When substitutional zirconium on the hafnium site neighboring substitutional lanthanum on the hafnium site (Zr_{Hf}–La_{Hf}) in ferroelectric orthorhombic hafnia (charge 0, spin 1/2, about C1 symmetry, nucleus: Hf with 7 O at 2.01 to 2.32 Å, 2.09 Å from the atom with the most spin) is calculated with DD-PBE0 on HSE06 geometries (remark: a lower, rearranged state exists; the electron may be partly the host's own), the Voronoi atomic spin population ρ is -0.011 electrons.